Task: estimate the HLE17 result for neutral V_{Pd} in PdSbF6 [Fm-3m, #225] (32-site supercell).
Answer: DOS near EF (about ±0.4 eV) 0.470 states/eV per atom

Task: estimate the TASK result for Ir_{Si} in hexagonal chromium disilicide (1 in every 18 substituted).
Answer: calculated largest energy gap near the Fermi level 0.231 eV and calculated energy gap between occupied and unoccupied states 0.000 eV
When undoped CrSi2 (C40 hexagonal, P6222) is measured, the band gap is 0.35 eV (indirect).

Q: What does PET-OMAD-S (machine-learned potential) give for Au_{Zn} (site 2 of 2) in ZnRh3 [R-3m, #166] (1 in every 9 substituted)?
A: The substitutional energy is 1.2 eV.

Task: estimate the MS0 result for SnNi2LuLa [Cmmm, #65] (remark: doubtful: it includes the strain energy of another functional's geometry).
Answer: ΔE_mix vs. P4/mbm La2Ni2Sn and P4/mbm Lu2Ni2Sn 29.94 meV/atom

Q: What does DFT-HSE06 give for Re substituting for Ge in GeS2 [I-42d] (1 in 10) (remark: doubtful: it includes the strain energy of another functional's geometry)?
A: The substitutional energy is 1.6 eV.

Task: estimate the r2SCAN+D3(BJ) result for Ti_{V} in V2Ba2O5 [P4/mmm, #123] (1 in every 8 substituted) (remark: doubtful: the cells may be in different spin or electronic states, so their differences needn't come from the stated change).
Answer: total magnetic moment per cell 13 μ_B

Task: estimate the r2SCAN+SOC result for Ga3Ti2 [P4/m, #83] (remark: doubtful: it includes the strain energy of another functional's geometry).
Answer: heat of formation -0.5 eV atom⁻¹

Q: What does PBEsol+DMFT give for Fe3InSn2 [Cmmm] (remark: not the ground state)?
A: The largest long-lived d-shell local moment in the paramagnetic state is 1.692 μ_B, the largest unscreened (instantaneous) d-shell local moment is 2.257 μ_B and the m*/m_band is 4.429.

Task: estimate the HSE12s result for the (010) surface of CdZn3S3Te [Cm] (4.0 Å film).
Answer: calculated minimum vertical band gap 3.785 eV

Task: estimate the SG4 result for a (001)-oriented film of LaCa4Se5 (roughly 15 Å in thickness, a {100} face of the cubic parent, outermost calcium substituted with magnesium).
Answer: WF 3.7 eV

Q: What does DFT-r2SCAN give for B_{C} (next to 2 Ta and 4 Ti) in Ti3TaC4 [Pm-3m, #221] (1 in every 16 substituted)?
A: The DOS near EF (about ±0.4 eV) is 0.224 states/eV per atom.

Task: estimate the DFT-PBEsol result for Sn7Si5 [Cm, #8].
Answer: average distance d_avg from Si to the 4 nearest atoms 2.586 angstrom and average distance d_avg from Sn to the 4 nearest atoms 2.678 angstrom

Task: estimate the DFT-HSE06 result for a neutral Al vacancy (4-fold site) in Ba2Au2Al6Si3 [I4mm] (26-atom cell, from the pure elements) (remark: doubtful: it includes the strain energy of another functional's geometry).
Answer: formation enthalpy 0.4 eV

Task: estimate the DFT-r2SCAN result for Pd4Ti2ZrSb4 [I-42m, #121].
Answer: CBM effective mass 1.64 m_0

Q: What does HISS give for neutral Se_{Te} (3-fold site) in a sheet of Te2Se (48-site supercell) (remark: doubtful)?
A: The EA is 4.9 eV.

Q: What does BEEF-vdW give for S substituting for P (site 1 of 2) in In6P2As3Sb [P1] (1 in 4) (remark: doubtful: it includes the strain energy of another functional's geometry)?
A: The substitutional energy is -0.4 eV.

Q: What does DFT-HSE06 give for Cl substituting for P (6-fold site) in LaCo5P3 [Cmcm] (1 in 12)?
A: The DOS near EF (about ±0.4 eV) is 0.331 states/eV per atom.

Task: estimate the DFT-HSE06 result for neutral Po_{Cd} in cadmium polonide [F-43m, #216] (32-atom supercell, Cd-rich conditions) (remark: doubtful: it includes the strain energy of another functional's geometry).
Answer: formation enthalpy 3.5 eV

Q: What does DFT-r2SCAN give for a neutral Ta-on-Ti antisite in Ti2TaB6 [P-31m] (54-atom cell, from the pure elements)?
A: The formation enthalpy is 1.3 eV.

Task: estimate the DFT-PBEsol result for YHfP2 [R-3m].
Answer: DOS near EF (about ±0.2 eV) 0.349 states/eV per atom, avg. Fermi velocity vF 6.897 10⁵ m/s, polycrystalline shear modulus in the Voigt-Reuss-Hill approximation 76.38 GPa, Hill Young's modulus EH 189.3 GPa, C11 217.1 GPa and C12 58.66 GPa

Q: What does DFT-HSE06 give for the (11-20) facet of NiPdLa2Sb2 [P-6m2, #187] (thickness t = 4.5 Å)?
A: The EA is 3.4 eV.

Q: What does DFT-HSE06 give for Bi substituting for Cu (4-fold site) in α-Cu3V2O8 [P-1] (1 in 6)?
A: The calculated energy gap between occupied and unoccupied states is 0.236 eV, the total magnetic moment per cell is 4 μ_B and the maximum site-projected spin moment is 0.750 μ_B.

Task: estimate the SevenNet-0 (machine-learned potential) result for Ag5Cu4 [P-3m1].
Answer: volume per atom 16 A^3/atom

Q: What does DFT-r2SCAN give for GaPdRu2Sc4 [R-3m, #166]?
A: The DOS near EF (about ±0.2 eV) is 0.412 states/eV per atom.

Task: estimate the DFT-PBEsol result for neutral V_{Sc} (next to 1 Bi, 2 Ge and 3 Te) in Sc8Ge3BiTe4 [R-3m, #166] (32-site supercell).
Answer: DOS near EF (about ±0.4 eV) 0.327 states/eV per atom

Task: estimate the r2SCAN+D3(BJ)-ATM result for a neutral Ga vacancy (site 5 of 7) in Ga7NP2As4 [P1] (28-atom cell).
Answer: calculated largest energy gap near the Fermi level 0.338 eV and calculated energy gap between occupied and unoccupied states 0.000 eV

Task: estimate the DFT-PBEsol result for VY2AsO8 [I-4m2, #119].
Answer: lowest optical phonon frequency at Γ (imaginary shown as negative) 86.35 cm⁻¹, ε∞ (isotropic average) 3.970, orientationally averaged refractive index in the long-wavelength limit 1.993 and ne − no 0.182

Q: What does DFT-r2SCAN give for Al3Pt4La [R-3m, #166]?
A: The lattice parameter a is 4.270 angstrom and the lattice parameter c is 26.91 angstrom.

Task: estimate the optPBE-vdW result for Co substituting for Pt (4-fold site) in Sr2Pt3ZnGe4 [P-4m2] (6.67% Co).
Answer: DOS near EF (about ±0.4 eV) 0.451 states/eV per atom

Task: estimate the r2SCAN+D4 result for the (110) surface of Mg4Ga2N [I41/amd] (7.5 Å film) (remark: doubtful: it includes the strain energy of another functional's geometry).
Answer: surface energy per unit area 1.4 J/m2

Task: estimate the DFT-PBEsol result for a (001)-oriented film of germania (thickness ~10 Å, Te replacing the outermost O atoms).
Answer: EA 4.2 eV

Task: estimate the DFT (LDA) result for ordered Hf0.5Zr0.5TiAs [Cmcm, #63] (remark: doubtful: it includes the strain energy of another functional's geometry).
Answer: ΔE_mix vs. I4/mmm ZrTiAs and I4/mmm HfTiAs 0.537 meV/atom